We ran ωB97M-V/SMD//B3LYP-D4 with no outer waters and a literature proton hydration energy on the reversible dissociation of C₃H₇NO₂S(aq) to C₃H₆NO₂S⁻(aq) and H⁺(aq) (ligand, in any protonation state: L-cysteinate) (remark: this method missed its lab check; the method's mean absolute error on like measurements is 3.0 log units) and found that its pKa at 25 °C is 8.5 and its standard Gibbs energy of reaction at 25 °C is 48.7 kJ/mol.

We ran HSE06 ΔSCF on r2SCAN+rVV10 geometries on a C atom (in C2H5S; bonded to 3 H and C) of reacted EtSH (split into C2H5S (on Si) and H (on Si)) on bare Si(100) p(2×2) surface with tilted dimers (areal coverage of 0.85 per square nanometer) (remark: its lab check passed, but had no case like this; other products may be lower) and found that its core-level C 1s binding energy (from the vacuum level of the adsorbate-free surface, calibrated to one measured line) is 290.05 eV.

We ran PBEsol on wurtzite AlN with Lu on 16.7% of the cation sites ((0001) film at +3% biaxial strain, one quasi-random Al40Lu8N48 cell, single domain) (remark: not checked against measurements) and found that its piezoelectric constant e33 is 2.75 C/m², its piezoelectric constant e31 is -0.62 C/m², its piezoelectric constant e15 is -0.14 C/m² and its piezoelectric constant e31,f of a clamped film is -2.18 C/m².

We ran rev-vdW-DF2 on C adsorbed on Si-terminated NiSi₂(111) (C at 2.0 at./nm², strongest binding site) and found that its height of C above the clean surface's top atoms is 0.90 Å, its distance from C to the nearest Si is 1.96 Å, its distance from C to the nearest Ni is 2.05 Å and its Bader charge of C is -1.86 e.

When a tetragonal PbTiO₃(001) thin film (space group P4mm) with copper (001) top and bottom electrodes shorted together (17 cation planes thick, ending in PbO, fcc Cu strained to fit the film, abrupt single-domain model, at the interface that the polarization points toward) is calculated with r2SCAN+rVV10 (remark: not checked against measurements; the electrode is strained by up to 8.7%), the distance from the film's outermost cations to the electrode's first plane is 2.47 Å, the buckling of the electrode's first plane is 0.20 Å, the Bader charge of the nearer half of the electrode is -0.75 e/nm², the mean Bader charge of the film's outermost O is -1.19 e and the greatest height of the film's O beyond its outermost cations is -0.34 Å.

When the V_Ge defect in zinc-blende SiGe in F4̄3m (ordered-alloy cell, N↑ − N↓ equivalent to 1 μB with defect charge -1 and 2 μB with defect charge -2) is calculated with r2SCAN (remark: the same atoms are lower as another defect; the spin is unsure), the mass-weighted displacement ΔQ between the charge states (-1/-2) is 3.07 amu^½ Å and the largest displacement of an atom between the charge states (-1/-2) is 0.18 Å.

When gaseous SiF3(NH3)⁺ (singlet, cation of: amminetrifluorosilicon) is calculated with ωB97X-D3(BJ), the Si-F distance (center to ligand) is 1.550 Å, the Si-N distance is 1.847 Å, the smallest F-Si-F angle is 114 degrees, the largest F-Si-F angle is 115 degrees and the F-Si-N angle is 104 degrees.

We ran r2SCAN ΔSCF on an In atom (with a share of the trapped electrons; neighbours O at 2.19, 2.20 and 2.22 Å; nearest metal In at 2.98 Å; 2.71 Å from the defect) at interstitial H (charge -1; as a hydroxyl; nearest metals Zn at 2.5 Å, Ga at 2.6 Å, In at 2.7 Å, Zn at 2.8 Å and Ga at 3.0 Å) in amorphous InGaZnO4 of low density (5.53 g/cm³) (remark: not checked against measurements; a learned potential made the glass; the structure isn't a minimum in HSE06; metals trap two of the electrons, and in HSE06 such forms are almost never as stable as charge +1; includes a lasting rearrangement of the glass; without the cell's charged background, about 0.2 eV higher per unit of positive charge) and found that its core-level In 3d binding-energy shift (relative to its element's mean in the defect-free film) is 0.36 eV.